At the r²SCAN level, H-doped Ir Σ5 (210)[001] symmetric tilt grain boundary (fcc) (X_Ir substitutional at the GB, distance to GB plane 0.4 Å, one X atom per 0.83 nm²) (remark: this method missed its lab check; the solute relaxes over 1 Å off that site) shows a segregation energy from interstitial solution in bulk iridium (negative when the solute is bound) of 0.04 eV.

According to rev-vdW-DF2, B at the CSL interface of Ir(111) with two graphene layers (one solute in every 0.83 nm², 13:16 surface cells coincident, 13.9° twist, graphene lattice strained by -0.5% and -0.5%) (remark: not checked against measurements; an idealized interface, with no sites tried inside the graphene) has a solute trapping energy at the most stable trap site relative to an interstitial site in bulk Ir, negative if trapped of -1.17 eV.

According to RPBE, N segregated to the coincidence interface between Ir(111) and TiN(001) (area per solute 1.02 nm², supercell with 16:11 surface cells, rotation angle 4.3°, in-plane strains in TiN of 3.6% and 0.3%) (remark: not checked against measurements; an idealized interface, with no sites tried inside the TiN) has a solute trapping energy at the most stable trap site relative to an interstitial site in bulk Ir, negative if trapped of -1.95 eV.

At the GGA-PBEsol level, N at the coherent interface of Ir(111) with Ru(0001) (one solute atom per 0.77 nm², matched at 1:1 surface cells, rotated by 0°, Ru strained by 0.5% and 0.5%) (remark: not checked against measurements; an idealized interface, with no sites tried inside the Ru) shows a solute trapping energy at the most stable trap site relative to an interstitial site in bulk Ir, negative if trapped of -0.79 eV.

According to r²SCAN, N at the coincidence interface of Ir(111) with N-terminated wurtzite AlN(000-1) (minimum-energy interstitial site, 1 solute atom/0.77 nm², supercell matching 4:3 surface cells, rotation θ = 30°, ε(AlN) = 1%, 1%) (remark: not checked against measurements; an idealized interface, with no sites tried inside the AlN) has a segregation energy from interstitial solution in bulk iridium (negative when the solute is bound) of -1.74 eV.

According to r²SCAN, C at the coincidence interface of Ir(111) with O-terminated α-quartz SiO2(0001) (substituting on the most compressed Ir site, one solute atom per 0.83 nm², matched at 13:4 surface cells, rotated by 13.9°, SiO2 strained by -0.4% and -0.4%) (remark: not checked against measurements; an idealized interface, with no sites tried inside the SiO2; the partner has distorted; a lower, rearranged form isn't counted; the solute relaxes over 1 Å off that site) has a segregation energy from interstitial solution in bulk iridium (negative when the solute is bound) of -1.03 eV.

According to r²SCAN, B segregant at the Ta-terminated Ir(111)/WC-type TaN(0001) coincidence interface (area per solute 1.02 nm², supercell with 16:13 surface cells, rotation angle 13.9°, in-plane strains in TaN of 2.7% and 2.7%) (remark: not checked against measurements; an idealized interface, with no sites tried inside the TaN) has a solute trapping energy at the most stable trap site relative to an interstitial site in bulk Ir, negative if trapped of -1.01 eV.

According to GGA-PBEsol, N at the coincidence interface of Ir(111) with Ti(0001) (one solute atom per 1.02 nm², matched at 16:13 surface cells, rotated by 13.9°, Ti strained by 2.7% and 2.7%) (remark: not checked against measurements; an idealized interface, with no sites tried inside the Ti; the interface's composition is only metastable; a lower structure may exist) has a solute trapping energy at the most stable trap site relative to an interstitial site in bulk Ir, negative if trapped of -4.98 eV.

According to r²SCAN, B at the coincidence interface of Ir(111) with Al-terminated α-Al2O3(0001) (most stable interstitial site, one solute atom per 0.77 nm², matched at 3:1 surface cells, rotated by 30°, Al2O3 strained by -1.1% and -1.1%) (remark: not checked against measurements; an idealized interface, with no sites tried inside the Al2O3; the cell's two interfaces act on each other across the thin layer) has a segregation energy from interstitial solution in bulk iridium (negative when the solute is bound) of -1.36 eV.